{"formula": "hexagonal In2 Ir1 Zn1", "sg": "P63/mmc, No. 194", "case": "neutral Ir_In defect, 32-atom host supercell, chemical potentials taken from the elemental phases", "xc": "SevenNet-l3i5 (machine-learned potential)", "E_f [eV]": -0.28}
{"formula": "tetragonal trititanium aluminide", "sg": "I4/mmm, No. 139", "xc": "DFT-r2SCAN", "electronic DOS in a window of about ±0.2 eV centered on the Fermi energy [states/eV per atom]": 0.949, "⟨vF⟩ [10⁵ m/s]": 2.264}
{"formula": "orthorhombic Hf1 P1 V2", "sg": "Cmcm, No. 63", "xc": "r²SCAN+D3(BJ)-ATM", "electronic DOS in a window of about ±0.2 eV centered on the Fermi energy [states/eV per atom]": 0.451}
{"formula": "HfNi6Zn", "sg": "P-6m2", "xc": "MACE-MPA-0 (machine-learned potential)", "elastic modulus C44 [GPa]": 55.74, "Hill-averaged Poisson ratio": 0.338, "longitudinal sound speed in the polycrystalline material [km s⁻¹]": 4.957, "isotropic aggregate VS [km s⁻¹]": 2.450, "θD from the mean sound velocity [K]": 355.1}